ωB97M-V with measured sublimation enthalpies predicts that the reaction Pt(acac)2(g) + 19/2 O2(g) → Pt(s) + 6 CO2(g) + 4 CO(g) + 7 H2O(g) (acac: acetylacetonate) (remark: this method missed its lab check) has a reaction enthalpy ΔH at T = 298 K of -39.41 eV. CCSD(T) with measured sublimation enthalpies and rev-vdW-DF2's formation energy of the solid gives the reaction Cu(hfac)(vtms)(g) + 3/2 [AlCl3]2(g) + 7/2 H2(g) → CuAl2(s) + Al(hfac)Cl2(g) + vtms(g) + 7 HCl(g) (hfac: hexafluoroacetylacetonate, vtms: vinyltrimethylsilane, SiC5H12) a reaction enthalpy ΔH at T = 298 K of 7.07 eV.